DFT-LDA gives the neutral point defect V_{Se} in Y8NSe3S3 (R-3m) (30-atom host supercell) an electronic density of states near the Fermi level (within about 0.4 eV) of 0.449 states/eV per atom.

r²SCAN predicts that Sr substituting for La in La2CuO4 (Cmce) (1 in 8) (remark: doubtful: a missing or small moment may come from starting with too little spin, or none) has a ΔE_sub of 2.06 eV.

r2SCAN+D3(BJ) predicts that the neutral point defect V_{Sc} in Sc2AgGa2 (P4/mbm) (30-atom host supercell) has an electronic density of states near the Fermi level (within about 0.4 eV) of 0.618 states/eV per atom.

GGA-PBEsol predicts that the (111) surface of L12 ZrAl3 (Pm-3m) (7.1 Å film) has a work function φ of 4.52 eV. Experiment gives ZrAl3 (phase not stated) a work function of 3.31 eV (1400 K, approximate).